AuAlTe2 (I-42d), (101) surface | r2SCAN meta-GGA | surface formation energy: 0.20 J/m2
Bi2Cd3OF10 (Pm) | r2SCAN+rVV10 | mass density: 7.39 g/cm³ | E_compound − E_competing phases: 86 meV atom⁻¹ | cohesion energy: 3.69 eV/atom